Computed values

ordered Si0.5Ge2.5N4 (space group Pm); PBE; mean distance from Si to its 4 nearest neighbours: 1.774 Å; mean distance from Ge to its 4 nearest neighbours: 1.852 Å
Sn6Ge8Si5C (space group Pm); PBEsol; mean distance from Si to its 4 nearest neighbours: 2.522 Å; mean distance from C to its 4 nearest neighbours: 2.294 Å
C3Si (space group Cc); r2SCAN; mean distance from Si to its 4 nearest neighbours: 1.908 Å; mean distance from C to its 4 nearest neighbours: 1.718 Å
SiSSe (space group Pc); LDA; mean distance from Si to its 4 nearest neighbours: 2.205 Å
GeO6SiZr (space group P2); PBE; mean distance from Si to its 4 nearest neighbours: 1.642 Å; mean distance from Ge to its 4 nearest neighbours: 1.765 Å
ordered Ge1.5Si0.5HfN4 (space group C2); LDA; mean distance from Si to its 4 nearest neighbours: 1.745 Å; mean distance from Hf to its 4 nearest neighbours: 2.105 Å
Ge3SnSi2N8 (space group Pm); PBE; mean distance from Si to its 4 nearest neighbours: 1.783 Å; mean distance from Sn to its 4 nearest neighbours: 1.987 Å
Mg4Si3GeN8 (space group P1); LDA; mean distance from Si to its 4 nearest neighbours: 1.747 Å
thortveitite (Sc2Si2O7) (space group C2/m); PBE; mean distance from Si to its 4 nearest neighbours: 1.642 Å
Ge9Si2Sn (space group Cm); r2SCAN; mean distance from Si to its 4 nearest neighbours: 2.426 Å; mean distance from Sn to its 4 nearest neighbours: 2.585 Å
O6Si2Sn (space group C2); PBEsol; mean distance from Si to its 4 nearest neighbours: 1.632 Å; mean distance from Sn to its 4 nearest neighbours: 1.938 Å
ordered Sn0.5Si0.5C (space group Cm); PBEsol; mean distance from Si to its 4 nearest neighbours: 1.904 Å; mean distance from Sn to its 4 nearest neighbours: 2.170 Å